First-principles data

Task: estimate the PBE+U result for orthorhombic KTi₂VF₁₀ (space group Fdd2, no. 43).
Answer: largest atomic spin magnetic moment 2.690 μ_B

Task: estimate the LDA result for trigonal CaMn₂SbBi (space group P3m1, no. 156) (+1.6% uniaxial deformation along [112̄0]).
Answer: largest atomic spin magnetic moment 3.296 μ_B

Task: estimate the LDA result for CoZnSiO4 (space group Imma).
Answer: largest atomic spin magnetic moment 2.369 μ_B and reciprocal of the direction-averaged inverse hole effective mass 3.664 m₀

Q: What does GGA-PBEsol give for rutile NiF₂ (space group P4₂/mnm, no. 136) (under biaxial strain of -1.2% in the (001) plane)?
A: The largest atomic spin magnetic moment is 1.613 μ_B, the E_strain is 2.091 meV atom⁻¹ and the average in-plane stress (σxx + σyy)/2 (tensile > 0) is -2.136 GPa.
In experiments on unstrained NiF2 (tetragonal, P42/mnm), the ordered moment is 2 μB (for Ni, 23 K).

Q: What does r²SCAN give for tetragonal NdOBr (space group P4/nmm, no. 129) (remark: not the ground state)?
A: The largest atomic spin magnetic moment is 2.707 μ_B.

Task: estimate the PBE+U result for rhombohedral LiCrMn₃O₈ (space group R3m, no. 160).
Answer: largest atomic spin magnetic moment 3.240 μ_B

Task: estimate the r²SCAN result for orthorhombic Mn₂GeO₄ (space group P2₁2₁2₁, no. 19).
Answer: largest atomic spin magnetic moment 4.560 μ_B

Q: What does LDA give for trigonal WVSeTe₃ (space group P3m1, no. 156) (under biaxial strain of +1.2% in the (0001) plane)?
A: The largest atomic spin magnetic moment is 0.656 μ_B.